Calculated properties

formula; space group; case; method; remark; result
β-Ga2O3; C2/m; Hf replacing Ga paired with Ca replacing Ga, charge +1, spin 1/2, on the Ga site with 6 O at a mean 2.00 Å and the Ga site with 6 O at a mean 2.00 Å, about C1 symmetry, nucleus: O with 3 Ga at 1.86 to 1.95 Å, 2.75 Å from the atom with the most spin; PBEsol on HSE06 geometries; -; "isotropic hyperfine parameter a for ¹⁷O -5.81 MHz; axial component of the ¹⁷O hyperfine tensor, (A∥ − A_iso)/2 -11.4 MHz; ¹⁷O quadrupolar coupling constant CQ 5.91 MHz; net unpaired spin inside the atomic Voronoi polyhedron 0.071 electrons"
anatase (TiO2); -; interstitial H atom paired with Al replacing Ti, charge +1, spin 1/2, about Cs symmetry, nucleus: O with 1 Al at 1.92 Å and 2 Ti at 1.92 to 1.97 Å, 2.63 Å from the atom with the most spin, mean of 2 alike; PBEsol on HSE06 geometries; a lower, rearranged state exists; "isotropic hyperfine parameter a for ¹⁷O -8.26 MHz; axial component of the ¹⁷O hyperfine tensor, (A∥ − A_iso)/2 -11.3 MHz; ¹⁷O quadrupolar coupling constant CQ -1.41 MHz; net unpaired spin inside the atomic Voronoi polyhedron 0.072 electrons"
monoclinic HfO2; -; Si replacing Hf paired with Nb replacing Hf, charge -2, spin 1/2, about C1 symmetry, nucleus: O with 1 Si at 1.68 Å and 2 Hf at 2.11 to 2.19 Å, 4.43 Å from the atom with the most spin; DD-PBE0 on HSE06 geometries; may be spin-contaminated; "isotropic hyperfine parameter a for ¹⁷O 63.1 MHz; axial component of the ¹⁷O hyperfine tensor, (A∥ − A_iso)/2 8.69 MHz; ¹⁷O quadrupolar coupling constant CQ -3.27 MHz; net unpaired spin inside the atomic Voronoi polyhedron -0.052 electrons"
α-quartz SiO2; P3_221; Sn replacing Si paired with Mg replacing Si, charge -1, spin 1/2, about C1 symmetry, nucleus: O with 1 Si at 1.60 Å and 1 Mg at 1.91 Å, 2.31 Å from the atom with the most spin; DD-PBE0 on HSE06 geometries; HSE06, which gave the structure, may spread the hole too far; "isotropic hyperfine parameter a for ¹⁷O -76.4 MHz; axial component of the ¹⁷O hyperfine tensor, (A∥ − A_iso)/2 -44.7 MHz; ¹⁷O quadrupolar coupling constant CQ -3.72 MHz; net unpaired spin inside the atomic Voronoi polyhedron 0.263 electrons"
corundum (Al2O3); -; interstitial H atom paired with Ca replacing Al, charge -1, spin 1/2, about C1 symmetry, nucleus: O with 3 Al at 1.84 to 1.92 Å, 1 H at 2.00 Å and 1 Ca at 2.29 Å, 2.0 Å from the atom with the most spin; r²SCAN on HSE06 geometries; "this charge is never the stable one; in a test radical the isotropic part was over 25% off the all-electron value"; "isotropic hyperfine parameter a for ¹⁷O -55.1 MHz; axial component of the ¹⁷O hyperfine tensor, (A∥ − A_iso)/2 -14.1 MHz"
HfZrO4; Pc; Y replacing Hf paired with Ta replacing Hf, polar orthorhombic phase, Hf and Zr in alternate (001) planes, charge +1, spin 1/2, about C1 symmetry, nucleus: O with 1 Hf at 2.03 Å, 1 Zr at 2.14 Å, 1 O at 2.33 Å and 1 Y at 2.42 Å, 2.33 Å from the atom with the most spin; PBEsol on HSE06 geometries; a lower, rearranged state exists; "isotropic hyperfine parameter a for ¹⁷O -25.2 MHz; axial component of the ¹⁷O hyperfine tensor, (A∥ − A_iso)/2 -51.6 MHz; ¹⁷O quadrupolar coupling constant CQ -5.06 MHz; net unpaired spin inside the atomic Voronoi polyhedron 0.338 electrons"
monoclinic ZrO2; P21/c; C on O's site next to Sr on Zr's site, charge +1, spin 1/2, on the O site with 3 Zr at a mean 2.09 Å, about C1 symmetry, nucleus: O with 4 Zr at 2.09 to 2.35 Å, 2.58 Å from the atom with the most spin; PBEsol on HSE06 geometries; this charge is never the stable one; "isotropic hyperfine parameter a for ¹⁷O -1.70 MHz; axial component of the ¹⁷O hyperfine tensor, (A∥ − A_iso)/2 -2.39 MHz; ¹⁷O quadrupolar coupling constant CQ -1.20 MHz; net unpaired spin inside the atomic Voronoi polyhedron 0.021 electrons"
hafnon (HfSiO4); -; Mn replacing Hf, charge -1, spin 2, about C2v symmetry, nucleus: O with 1 Si at 1.64 Å, 1 Mn at 1.97 Å and 1 Hf at 2.28 Å, 1.97 Å from the atom with the most spin, mean of 2 alike; DD-PBE0 on HSE06 geometries; -; "isotropic hyperfine parameter a for ¹⁷O 4.34 MHz; axial component of the ¹⁷O hyperfine tensor, (A∥ − A_iso)/2 1.29 MHz; net unpaired spin inside the atomic Voronoi polyhedron -0.009 electrons"